First-principles data

According to r²SCAN with a full core hole, an O atom (neighbours Ga at 1.86 Å (which has 4 O), Zn at 1.98 Å (5 O), Ga at 2.09 Å (6 O), In at 2.39 Å (3 O); 3.49 Å from the defect) at an O vacancy (charge 0; the missing O was bonded to 1 In, 1 Ga and 2 Zn; nearest metals In at 1.5 Å, Ga at 1.8 Å, Zn at 2.2 Å, Zn at 2.7 Å and Ga at 3.5 Å) in amorphous InGaZnO4 (cooled at 3 K/ps) (remark: such values missed their lab check; a learned potential made the glass; includes a lasting rearrangement of the glass) has a ΔE_onset (O K-edge XAS, relative to the same atom without the defect) of 0.20 eV and a centre-of-gravity shift of the O K-edge absorption spectrum with respect to the same atom in the defect-free cell of -0.16 eV.